First-principles data

Q: What does PBEsol give for AsB4PSb2 in R3m (+1% uniaxial strain along [11-20], other dimensions held)?
A: The elastic strain energy is 1.246 meV atom⁻¹ and the uniaxial stress (tension positive) is 2.608 GPa.

Q: What does rVV10 give for ClGa in C2/m (+1.2% shear strain between [100] and [010]) (remark: doubtful: it relaxed to a cell whose proportions differ from the given one's by over 8%)?
A: The elastic strain energy is 0.133 meV atom⁻¹ and the τ_shear is 0.130 GPa.

Q: What does rev-vdW-DF2 give for NaCuC2 in P4/mmm (+0.5% uniaxial strain along [100])?
A: The elastic strain energy is 0.022 meV atom⁻¹ and the uniaxial stress (tension positive) is 0.191 GPa.

Q: What does r2SCAN+D3(BJ)-ATM give for thortveitite (O7Sc2Si2) in C2/m (+3% biaxial strain in the (100) plane, other dimensions held)?
A: The elastic strain energy is 23.38 meV atom⁻¹ and the average in-plane stress (tensile positive) is 10.37 GPa.

Task: estimate the PBEsol result for Y3Sc2InN6 in C2/m (+3.6% uniaxial strain along [010], other dimensions held).
Answer: elastic strain energy 15.32 meV atom⁻¹ and uniaxial stress (tension positive) 9.716 GPa

Q: What does rev-vdW-DF2 give for GeI2Sr4Te in P2/m (+1.5% uniaxial strain along [100])?
A: The elastic strain energy is 1.020 meV atom⁻¹ and the uniaxial stress (tension positive) is 0.566 GPa.

Task: estimate the r2SCAN result for SiGe in P-4m2 (+2% uniaxial strain along [100]).
Answer: elastic strain energy 3.953 meV atom⁻¹ and uniaxial stress (tension positive) 3.113 GPa

Q: What does SCAN+rVV10 give for ordered Mg0.5Hg0.5S in R-3m (+0.5% biaxial strain in the (0001) plane)?
A: The elastic strain energy is 0.190 meV atom⁻¹ and the average in-plane stress (tensile positive) is 0.385 GPa.

Task: estimate the vdW-DF-cx result for Ba2Sn3O8 in C2/m (+1.5% biaxial strain in the (001) plane).
Answer: elastic strain energy 2.551 meV atom⁻¹ and average in-plane stress (tensile positive) 1.792 GPa

Q: What does PBEsol give for ordered Ge0.25Si0.75 in P2/m (-1.5% biaxial strain in the (010) plane, other dimensions held)?
A: The elastic strain energy is 6.492 meV atom⁻¹ and the average in-plane stress (tensile positive) is -3.450 GPa.

Q: What does LDA give for CaF6Ti in Fm-3m (+2% uniaxial strain along [110])?
A: The elastic strain energy is 0.543 meV atom⁻¹ and the uniaxial stress (tension positive) is 0.639 GPa.

Task: estimate the r2SCAN result for Ga2Se6Zn3 in R3 (+2% uniaxial strain along [0001]).
Answer: elastic strain energy 2.877 meV atom⁻¹ and uniaxial stress (tension positive) 1.915 GPa